Calculated properties

We ran DFT (r2SCAN) on an O atom (bonded to 2 In, 1 Ga and 1 Zn; 3.38 Å from the defect) at an O vacancy (charge +2; the missing O was bonded to 1 In, 1 Ga and 1 Zn; nearest metals Ga at 2.4 Å, In at 2.5 Å, Zn at 2.6 Å, Ga at 2.8 Å and Zn at 3.3 Å) in low-density non-crystalline InGaZnO₄ (mass density 5.24 g/cm³) (remark: such values missed their lab check; a learned potential made the glass) and found that its C_Q (e²qQ/h) of ¹⁷O is -2.11 MHz and its EFG asymmetry parameter η is 0.62.
When an O atom (bonded to 1 In and 3 Zn; 3.29 Å from the defect) at interstitial H (charge +1; as a hydroxyl; nearest metals Zn at 2.4 Å, Ga at 2.4 Å, In at 2.6 Å, In at 2.6 Å and In at 2.7 Å) in amorphous multicomponent oxide with In, Ga and Zn cations in a mole ratio of 1:2:1 is calculated with HSE06 on r2SCAN geometries (remark: such values missed their lab check; a learned potential made the glass), the C_Q (e²qQ/h) of ¹⁷O is -2.26 MHz.
When an O atom (bonded to 1 In, 1 Ga and 1 Zn; 2.67 Å from the defect) at an O vacancy holding one H (charge +1; as H on metal; the missing O was bonded to 1 In, 2 Ga and 1 Zn; nearest metals Ga at 1.8 Å, Zn at 2.2 Å, In at 2.4 Å, Ga at 3.1 Å and Zn at 3.5 Å) in amorphous multicomponent oxide with In, Ga and Zn cations in a mole ratio of 2:3:1 is calculated with LAK on r2SCAN geometries (remark: such values missed their lab check; a learned potential made the glass; includes a lasting rearrangement of the glass), the C_Q (e²qQ/h) of ¹⁷O is 4.94 MHz.
We ran DFT (r2SCAN) on an O atom (bonded to 2 In and 2 Zn; 2.90 Å from the defect) at an O vacancy holding two H (charge 0; as two H on metals; the missing O was bonded to 1 In and 2 Zn; nearest metals Zn at 1.9 Å, In at 2.1 Å, Zn at 2.1 Å, Zn at 2.8 Å and Zn at 3.0 Å) in amorphous multicomponent oxide with In, Ga and Zn cations in a mole ratio of 5:1:6 (remark: such values missed their lab check; a learned potential made the glass; includes a lasting rearrangement of the glass) and found that its C_Q (e²qQ/h) of ¹⁷O is 1.55 MHz and its EFG asymmetry parameter η is 0.75.